Calculated properties

At the DFT-r2SCAN level, a neutral Zn vacancy in CaZn4Si3 [P4/mmm] (32-atom cell) shows a density of states within about 0.4 eV of the Fermi level of 0.212 states/eV per atom. According to DFT (LDA), a neutral vacant tellurium site (Vac(Te)) (site 4 of 5) in Ge₂Sb₄S₃Te₅ [Cm, #8] (relative to the pure elements, supercell of 42 atoms) (remark: doubtful: it includes the strain energy of another functional's geometry) has a formation energy of 1.54 eV. According to DFT-r2SCAN, the (110) Ag₉Cu surface [P4/mmm, #123] (film thickness 6.1 Å) has a surface energy of 1.05 J/m². At the rev-vdW-DF2 level, CaPtSi [Pnma, #62] shows a volume of 18.8 Å³ per atom. At the DFT-r2SCAN level, Ir₅Co₉ [P3m1, #156] shows a density of states within about 0.4 eV of the Fermi level of 0.879 states/eV per atom, a spin polarisation near the Fermi level of -32.18 % and a largest spin moment on one atom of 2.059 μB. At the rVV10 level, a sheet of HRhS₂ [Pmn2₁, #31] (2L) (remark: doubtful) shows an electron effective mass of 0.23 electron masses. According to DFT-r2SCAN, aluminum substituting for platinum (Al(Pt)) in V₇Pt [Im-3m, #229] (on 1 of 4 sublattice sites) has a density of states within about 0.4 eV of the Fermi level of 1.177 states/eV per atom. According to DFT-r2SCAN, ordered Hf₁.₅Ti₁.₅Si₂ [Amm2, #38] has a formation energy of -0.79 eV per atom. At the HISS level, Ba₂TiRuO₆ [Cmmm, #65] shows a largest spin moment on one atom of 1.322 μB. According to HISS, the (11-20) ZnTe surface [P6₄22, #181] (film thickness 9.2 Å) has a computed band gap of 1.53 eV. In the lab, bulk ZnTe (cubic, F-43m) shows a band gap of 2.25 eV (300 K). At the DFT-PBEsol level, Ta₃V₂C₅ [C2/m, #12] shows an elastic Debye temperature of 662.3 K. At the DFT-PBEsol level, chromium substituting for ruthenium (Cr(Ru)) in ThCr2Si2-type BaRu₂As₂ (25% Cr-doped) (remark: doubtful) shows a lattice constant c of 12.28 Å. According to r2SCAN+rVV10, the (11-20) surface of BaLaTe2 [R-3m] (7.0 Å film) has a work function of 2.58 eV. According to HSE12s, the (010) SrAgAl₂Si surface [Imm2, #44] (film thickness 10.9 Å) has a work function of 3.62 eV. At the DFT (LDA) level, the (010) Ga₂Al₂NP₃ surface [Cm, #8] (film thickness 5.5 Å) (remark: doubtful: it includes the strain energy of another functional's geometry) shows a surface energy of 1.07 J/m². At the DFT-HSE06 level, Nb₂Mn₂Ni₂AlGa [P-4m2, #115] shows a computed band gap of 0.00 eV.